First-principles data

r²SCAN ΔSCF on r²SCAN+rVV10 geometries run on unfunctionalized (0001) face of hexagonal La2O3, N atom (bonded to 2 C and Si, and to La of the surface) of intact adsorbed SiMe3(NMe2), adsorption density 0.83 nm⁻² (remark: not checked against measurements) finished: ΔBE_initial(N 1s) vs. N bonded to 2 C and Si in SiMe3(NMe2)(g) = 1.02 eV
r²SCAN ΔSCF on r²SCAN+rVV10 geometries run on TaN(100) (cubic, clean, distorted), N atom (bonded to 2 C and Hf, and to Ta of the surface; N-C 1.47 to 1.49 Å, N-Hf 2.28 Å, N-surface Ta 2.32 Å; one of 2 alike) of intact adsorbed Hf(NEtMe)4, adsorption density 0.65 nm⁻² (remark: its lab check passed, but had no case like this; the thin slab distorts; the surface is metastable, as it has a lower form; the slab is probably too thin, so it may be 0.4 eV off) finished: initial-state contribution to the N 1s core-level shift relative to the substrate peak = -0.41 eV
r²SCAN ΔSCF on r²SCAN+rVV10 geometries run on clean Ge(100)-p(2×2) surface with asymmetric dimers, N atom (bonded to 2 C and Zr) of intact adsorbed ZrCp(NMe2)3, adsorption density 0.78 nm⁻² (remark: not checked against measurements) finished: initial-state part of the N 1s shift (relative to N bonded to 2 C and Zr in gaseous ZrCp(NMe2)3, a mean over 3 such atoms) = 2.84 eV
PBEsol ΔSCF on HSE06 geometries run on SiO2 on the polar planes of GaN, N atom (bonded to 1 Si at 1.77 Å and 3 Ga at 1.93 to 2.00 Å; bonded to the added Si; 1.6 Å into the GaN from the interface at the Ga face (0001) of GaN) at a Ga dangling bond (backed by three N) with Si in place of the Ga (charge +1; spin moment 1 μB; 0.9 Å into the GaN from the interface at the Ga face (0001) of GaN) in a stack (remark: atoms' shifts narrowly missed their lab check; one small model of the interface) finished: N 1s ΔBE (initial-state part, ref. mean BE inside GaN without the defect) = 0.39 eV, screening contribution to the N 1s core-level shift, referenced to the average inside the GaN without the defect = 0.17 eV
r²SCAN ΔSCF on r²SCAN+rVV10 geometries run on pristine copper (100) substrate, N atom (bonded to 2 C and Si, and to Cu of the surface) of intact adsorbed SiMe3(NMe2), adsorption density 0.99 nm⁻² (remark: not checked against measurements) finished: initial-state term of the nitrogen 1s core-level shift (CLS) after adding the adsorbate-free surface's work function, taking nitrogen bonded to 2 C and Si in an isolated (CH₃)₃SiN(CH₃)₂ molecule as zero = 2.40 eV
r²SCAN ΔSCF on r²SCAN+rVV10 geometries run on W(110) with half a monolayer of O adsorbed at three-fold hollows in a (2×1) pattern, N atom (in C6H18HfN3; bonded to 2 C and Hf; one of 2 alike) of the adsorbed product of the step Hf(NMe2)4 → Hf(NMe2)3* + NMe2*, adsorption density 0.88 nm⁻² (remark: not checked against measurements; the product may have lower forms) finished: N 1s BE shift (initial-state only, adsorbate-free surface WF added, vs. N bound to 2 C and Hf in Hf(NMe2)4 gas) = 1.61 eV